Computed values

With HISS, we obtain for InSnSb(11-20) surface (P63mc, hexagonal) (6.4 Å film) (remark: doubtful: it includes the strain energy of another functional's geometry) a surface energy of 0.27 J/m².

With r²SCAN, we obtain for a neutral Cl-on-Te antisite defect in a sheet of RhTeCl (36-atom cell) a net spin moment of the cell of 1 μB and a largest spin moment on one atom of 0.398 μB.

With GGA-PBEsol, we obtain for a Ge atom occupying a C lattice site (site 2 of 4) in TiNb7Al4C4 (P3m1, trigonal) (6.25% Ge) a density of states within about 0.4 eV of the Fermi level of 0.373 states/eV per atom.

With r²SCAN+D3(BJ), we obtain for a sheet of Al3B5N5P3 (Cm) (1 layer) a hole mass (harmonic mean over directions) of 0.308 m_e.

Calculations on Y5PtS4(100) surface (I4/mmm, tetragonal) (3.9 Å film) with r²SCAN yield a density of states within about 0.2 eV of the Fermi level of 1.207 states/eV per atom.

Calculations on a (100)-oriented film of Pd7Ni5 (about 11 Å thick, with Au for the outermost Ni) with GGA-PBEsol yield a mean distance to the nearest neighbour of 2.557 Å, a height between the outermost atoms of 9.418 Å and a distance from a replaced site to the nearest atom of the rest of the film of 2.695 Å.

Calculations on YTiCu3Pd3 (Pm) with MS-PBEl (remark: doubtful: it includes the strain energy of another functional's geometry) yield an energy of mixing from YTiPd6 and YTiCu6 in the Pmm2 structure of -31.99 meV/atom.

Calculations on a Ge atom occupying a Si lattice site in C54 titanium disilicide (1 in 24) with r²SCAN+D3(BJ) yield a density of states within about 0.4 eV of the Fermi level of 0.348 states/eV per atom.

With HSE, we obtain for a Ni atom occupying a Pt lattice site (site 1 of 3) in Pt3Si (C2/m, monoclinic) (1 in 24) a substitution energy of 0.40 eV.

Calculations on Ti2ZnGe3(010) surface (Amm2, orthorhombic) (3.7 Å film) with AM05 yield a calculated band gap of 0.00 eV.

With vdW-DF2, we obtain for the (010) surface of Ta5Ru (Cmmm) (6.8 Å film) a density of states within about 0.2 eV of the Fermi level of 1.071 states/eV per atom.

Calculations on CoPt2Cu4 (P1) with MACE-MPA-0 (machine-learned potential) yield a shear modulus (Hill average) of 57.20 GPa, a Young's modulus (Hill average) of 153.8 GPa, a highest zone-centre vibration of the computed cell of 207.8 cm⁻¹, an energy of mixing from Pt3Cu4 and Co3Cu4 in the R3 structure of -16.98 meV/atom, a Poisson's ratio (Hill average) of 0.344 and a longitudinal speed of sound in a polycrystal of 4.342 km/s.

With r²SCAN+SOC, we obtain for YCu2Ga2(100) surface (P4/nmm, tetragonal) (8.1 Å film) a surface energy of 1.43 J/m².

With vdW-DF-cx, we obtain for Mo substituting for Cr in CrAl5 (C2/c) (1 in 6) (remark: doubtful: it includes the strain energy of another functional's geometry) a substitution energy of -0.81 eV.

With HSE06+D3, we obtain for SnPt2S2Se4 (C2/m, monoclinic) a lattice constant a of 13.12 Å, a lattice constant b of 3.688 Å, a lattice constant c of 8.450 Å, a density of 7.391 g/cm³, a mean distance to the nearest neighbour of 2.450 Å and a β of the conventional cell of 102.5 °.

Calculations on AgCo4MnTe5Se3 (Cm) with MACE-MPA-0 (machine-learned potential) yield a shear modulus (Hill average) of 26.24 GPa, a Young's modulus (Hill average) of 69.99 GPa, a highest zone-centre vibration of the computed cell of 259.6 cm⁻¹, an energy of mixing from AgCo4MnSe8 and AgCo4MnTe8 in the F-43m structure of -6.186 meV/atom, a Poisson's ratio (Hill average) of 0.334 and a longitudinal speed of sound in a polycrystal of 3.862 km/s.

Calculations on a neutral Sc-on-Ca antisite in CaScAu4Al2 (R-3m) (32-atom cell) with r²SCAN yield a density of states within about 0.4 eV of the Fermi level of 0.388 states/eV per atom.

Calculations on CaCuBi(010) surface (Pnma, orthorhombic) (11.5 Å film) with HISS yield an ionization potential of 3.77 eV.

With r²SCAN, we obtain for a neutral vacant N site (next to 2 Ga and 4 Sc) in ordered Sc0.5Ga0.5N (C2/m, monoclinic) (32-atom cell) a mean outward shift of the defect site's first shell of neighbours of 0.011 Å and a largest shift of a host atom of 0.109 Å.

Calculations on Ni substituting for Au in MgYAu2 (Fm-3m) (1 in 16) with OFR2 (remark: doubtful: it includes the strain energy of another functional's geometry) yield a substitution energy of 1.26 eV.

Calculations on K substituting for La in LaCo2BP (I4mm) (1 in 5) with DFT-LDA (remark: doubtful: it includes the strain energy of another functional's geometry) yield a substitution energy of 2.47 eV.

With rev-vdW-DF2, we obtain for a neutral Sn-on-Au antisite defect in Pd2AuSn4 (R-3m, rhombohedral) (28-atom cell) a density of states within about 0.4 eV of the Fermi level of 0.353 states/eV per atom.

Calculations on a neutral Cd vacancy (site 4 of 5) in Pb3Cd5S6Te2 (Cm) (32-atom cell, from the pure elements) with MACE-MPA-0 (machine-learned potential) yield a defect formation energy of 1.42 eV.

With GGA-PBEsol, we obtain for Zr4PtAg (P4/mmm) a volume of 20.1 Å³ per atom.